Simulation summary

| formula | system | method | remark | result |
|---|---|---|---|---|
| amorphous SiO2 with 4.1 OH per nm² | reaction O-H* + SiMe3(NC4H8) → O-SiMe3* + pyrrolidine (first ligand exchange), 1.45 nm² cell | HSE06-D3(BJ)//r2SCAN+rVV10 | r2SCAN+rVV10 missed its lab check on barriers; a barrierless path may exist; one patch of a glass that a learned potential made; the saddle covers only part of the step | E_a (relative to an intermediate) 0.53 eV; apparent barrier referenced to separated reactants -0.79 eV; reverse reaction barrier relative to the adsorbed product state 1.19 eV; overall activation energy, largest rise from any state to a later one, with desorption included 0.95 eV |
| Si(100)-2×1:H, with a single H on every dimer atom | reaction Si-H* + Ru(cymene)(chd) → Si-Ru(cymene)(chd·H)* (Ru(cymene)(chd) = (1,3-cyclohexadiene)(p-cymene)ruthenium), 1.18 nm² supercell | optB88-vdW//r2SCAN+rVV10 | r2SCAN+rVV10 missed its lab check on barriers; a lower path may exist; crowded by its periodic images; the saddle covers only part of the step | activation barrier relative to the adsorbed state 1.38 eV |